Computed values

Within r2SCAN shifted to the HSE06 gap, SrPd₄O₈ [R-3m] is found to have a calculated absorption onset relative to the band gap of 0.08 eV, an E_onset (direct absorption, α = 10/μm) of 2.67 eV, an optical absorption coefficient for vertical transitions at a wavelength of 589 nm of 0.82 per μm and a theoretical maximum power conversion efficiency of a 0.5 μm thick solar cell from direct absorption of 25.9 %.